1. NbVO5 (P21/m): DFT (LDA) (remark: doubtful: it includes the strain energy of another functional's geometry) energy of mixing from V2O5 and Nb2O5 in the P21/m structure 36.34 meV/atom
2. NbV3O10 (Pm): HSE06+D3 energy of mixing from V2O5 and Nb2O5 in the P21/m structure 5.807 meV/atom
3. Nb3VO10 (Pm): r2SCAN+D3(BJ) energy of mixing from V2O5 and Nb2O5 in the P21/m structure 27.45 meV/atom